Calculated properties

BaBiIn [P63/mmc, hexagonal] / GGA-PBEsol / formation energy: -0.5 eV/atom
Mn3NiZn4 [Cmmm] / SevenNet-l3i5 (machine-learned potential) / formation energy: 0.0 eV/atom
C6Si3Ta2V [P3m1, trigonal] / GGA-PBE / formation energy: 0.0 eV/atom
Sb2Br2ClI3, sheet / PET-MAD-S 1.6 (machine-learned potential) / formation energy: -0.7 eV/atom
Mn6O13Sr2 [C2/m, monoclinic] / PBE+U / formation energy: -2.2 eV/atom
PdPtTe2 [C2/m, monoclinic] / PET-MAD-S 1.6 (machine-learned potential) (remark: doubtful: it includes the strain energy of another functional's geometry) / formation energy: -0.3 eV/atom
MoNb [R-3m, rhombohedral] / PW91 / formation energy: 0.3 eV/atom
GaInN6Sc4 [C2/m, monoclinic] / PET-OMAD-S (machine-learned potential) / formation energy: -1.4 eV/atom
Ge3LaTi [P63/mmc, hexagonal] / GGA-PBE / formation energy: -0.7 eV/atom
Ga2Li2Na [I4/mmm, tetragonal] / GGA-PBE / formation energy: -0.1 eV/atom
InTe [I4/mcm] / revPBE (remark: doubtful: it includes the strain energy of another functional's geometry) / formation energy: -0.3 eV/atom [measured: formation enthalpy = -17.2 kcal/mol (298 K)]
Ba4Fe2In2O9 [Fmmm, orthorhombic] / PBE+U / formation energy: -2.4 eV/atom
C2Ge3Si3Sn2 [R3m, rhombohedral] / GGA-PBE / formation energy: 0.5 eV/atom
LiInPBr [R3m] / PBE+D3(BJ) / formation energy: -0.7 eV/atom
W2Al2BC [Amm2] / GGA-PBEsol / formation energy: 0.2 eV/atom
CCrNNb [R3m, rhombohedral] / MACE-MPA-0 (machine-learned potential) / formation energy: -0.5 eV/atom